Compound; Space group; Case; Method; Remark; Result
orthorhombic ordered Sn₀.₅Ge₂.₅C; Cmm2; at 6 GPa; GFN1-xTB (tight binding); doubtful: it relaxed to a cell whose proportions differ from the given one's by over 8%; volume 16 Å³ per atom
monoclinic GaSc₂YN₄; Pm; -; SevenNet-0 (machine-learned potential); -; lowest optical phonon at the zone centre (negative if imaginary) 89.18 cm⁻¹